Compound & Symmetry & Functional & Result \\
\hline
kutnohorite CaMn(CO$_{3}$)$_{2}$ & - & r2SCAN+U & hole effective mass m$_{h}$* in the (001) plane 11 m_0 \\
AuAlTe$_{2}$ & Ibam, orthorhombic & r2SCAN+rVV10 & hole mass parallel to the c-axis 0.20 m_0; b-axis hole effective mass 0.44 m_0; hole effective mass along a 1.7 m_0 \\
TlCu2SnBr8 & P-1 & r2SCAN+rVV10 & effective hole mass m$_{h}$ parallel to [011] 2.6 m_0; effective mass of holes normal to the (100) plane 16 m_0 \\
C$_{17}$H$_{13}$NO$_{5}$ & P-1, triclinic & r2SCAN+rVV10 & effective mass of holes at 2° to the b-axis 6.4 m_0 \\
Ag$_{6}$W$_{3}$O$_{8}$(TeO$_{3}$)$_{4}$ & C2/c, monoclinic & r2SCAN & b-axis hole effective mass 8.0 m_0; hole mass parallel to the c-axis 16 m_0 \\
MnScAlS$_{4}$ & Imma, orthorhombic & r2SCAN & b-axis hole effective mass 0.57 m_0; hole effective mass along a 0.64 m_0; hole mass parallel to the c-axis 10 m_0 \\
Ac3Al2TiO9 & C2/m & r2SCAN+U & hole mass along an axis tilted 15° from [10−1] 9.2 m_0; hole effective mass m$_{h}$* at 20° from the (001) normal 22 m_0; b-axis hole effective mass 23 m_0 \\
Tl$_{2}$HgSnS$_{4}$ & I-42m, tetragonal & r2SCAN+rVV10 & hole effective mass m$_{h}$* in the (001) plane 0.48 m_0; hole mass parallel to the c-axis 1.6 m_0 \\
CaGe2VO7 & C2 & r2SCAN+U & hole mass along an axis tilted 3° from [101] 9.4 m_0; hole mass along an axis tilted 18° from [10−1] 33 m_0; b-axis hole effective mass 44 m_0 \\
C$_{13}$H$_{9}$NOS & P2$_{1}$, monoclinic & r2SCAN+rVV10 & b-axis hole effective mass 3.2 m_0; hole effective mass along a 4.8 m_0; m$_{h}$* (⊥ ab plane) 21 m_0 \\
Gd$_{2}$TiO$_{5}$ & P2$_{1}$/c, monoclinic & r2SCAN & hole effective mass at 3° from the c axis 4.3 m_0; hole effective mass at 3° from the normal to the bc plane 7.9 m_0; b-axis hole effective mass 9.5 m_0 \\
Al$_{3}$CrO$_{6}$ & R3, rhombohedral & r2SCAN+U & hole effective mass m$_{h}$* in the (001) plane 11 m_0; hole mass parallel to the c-axis 9.7 m_0 \\
MgSbF$_{5}$ & P2$_{1}$/c, monoclinic & r2SCAN & hole effective mass at 7° from the c axis 1.4 m_0; b-axis hole effective mass 9.4 m_0; hole effective mass at 7° from the normal to the bc plane 9.9 m_0 \\
NaCuInBr$_{6}$ & C2, monoclinic & r2SCAN+rVV10 & b-axis hole effective mass 2.8 m_0; effective hole mass m$_{h}$ parallel to [10−1] 11 m_0; effective hole mass m$_{h}$ parallel to [101] 42 m_0 \\
KVH$_{2}$Cl$_{8}$ & P-1, triclinic & r2SCAN+rVV10 & hole mass along an axis tilted 12° from [1−10] 1.9 m_0; hole mass along an axis tilted 11° from [110] 2.3 m_0; m$_{h}$* (⊥ ab plane) 28 m_0 \\
La2AuAlTe5 & Cmc21 & r2SCAN+rVV10 & b-axis hole effective mass 0.30 m_0; hole mass parallel to the c-axis 0.93 m_0; hole effective mass along a 1.3 m_0 \\
NaAg2ICl8 & P2/m & r2SCAN+rVV10 & hole effective mass along a 2.4 m_0; b-axis hole effective mass 2.5 m_0 \\
Ag$_{2}$FeBr$_{4}$ & I-42m, tetragonal & r2SCAN+U+rVV10 & hole effective mass m$_{h}$* in the (001) plane 1.3 m_0 \\
silver zinc diphosphate (Ag$_{2}$ZnP$_{2}$O$_{7}$) & P4$_{2}$/mnm, tetragonal & r2SCAN & hole effective mass m$_{h}$* in the (001) plane 21 m_0; hole mass parallel to the c-axis 38 m_0 \\
MgCoO$_{2}$ & P2$_{1}$/m, monoclinic & r2SCAN+U & b-axis hole effective mass 3.5 m_0; hole effective mass at 16° from the c axis 13 m_0; hole effective mass at 16° from the normal to the bc plane 32 m_0 \\
C$_{9}$H$_{14}$O$_{5}$ & P2$_{1}$, monoclinic & r2SCAN+rVV10 & b-axis hole effective mass 19 m_0; hole mass along an axis tilted 2° from [10−1] 20 m_0 \\
SrPdO$_{3}$ & Pnma, orthorhombic & r2SCAN & b-axis hole effective mass 1.9 m_0; hole effective mass along a 3.3 m_0; hole mass parallel to the c-axis 6.8 m_0 \\
Tl$_{2}$HgNpI$_{6}$ & R3, rhombohedral & r2SCAN+rVV10 & hole effective mass m$_{h}$* in the (001) plane 1.6 m_0; hole mass parallel to the c-axis 1.7 m_0 \\
Sm6NiBr10 & P-1 & r2SCAN+rVV10 & hole effective mass at 9° from the c axis 0.85 m_0; hole mass along an axis tilted 18° from [1−10] 2.1 m_0; hole mass along an axis tilted 15° from [111] 3.9 m_0 \\
RbBiCrI$_{6}$ & C2, monoclinic & r2SCAN+U+rVV10 & hole effective mass at 14° from the c axis 30 m_0 \\
Na$_{2}$LaInCl$_{6}$ & R3, rhombohedral & r2SCAN+rVV10 & hole effective mass m$_{h}$* in the (001) plane 11 m_0; hole mass parallel to the c-axis 3.6 m_0 \\
BaAgPb$_{2}$F$_{8}$ & P-1, triclinic & r2SCAN & hole effective mass at 6° from the normal to the bc plane 5.0 m_0; hole mass along an axis tilted 6° from [011] 17 m_0 \\
SrHg2Cl6 & C2/m & r2SCAN+rVV10 & hole effective mass at 4° from the a axis 0.62 m_0; b-axis hole effective mass 2.3 m_0; hole effective mass m$_{h}$* at 4° from the (001) normal 6.5 m_0 \\
AgZnPS$_{4}$ & Pna2$_{1}$, orthorhombic & r2SCAN & hole effective mass along a 1.1 m_0; b-axis hole effective mass 1.1 m_0; hole mass parallel to the c-axis 1.7 m_0 \\
Li$_{2}$SrThCl$_{8}$ & P2/m, monoclinic & r2SCAN+rVV10 & hole effective mass at 11° from the a axis 6.0 m_0; hole effective mass m$_{h}$* at 11° from the (001) normal 19 m_0 \\
SrCa$_{2}$PdO$_{5}$ & Immm, orthorhombic & r2SCAN & hole effective mass along a 0.72 m_0; b-axis hole effective mass 2.9 m_0 \\
C12H40As2Mn3N8S8 & P-1 & r2SCAN+rVV10 & b-axis hole effective mass 44 m_0 \\